Calculated properties

With r2SCAN+rVV10, we obtain for a C atom (bonded to 2 O, and to O of the surface) of intact adsorbed CO2 on hydroxylated monoclinic HfO$_2$(001) surface (7.6 bridging OH/nm²) (coverage 0.95 per nm²) (remark: a bond of the surface opens) a length of the shortest carbon–oxygen bond of 1.21 Å, a d$_{max}$(C–O) of 1.42 Å, an adsorbate–substrate bond distance d(C–O) of 1.28 Å and a z coordinate relative to the highest non-hydrogen atom of the slab without adsorbate of 1.1 Å.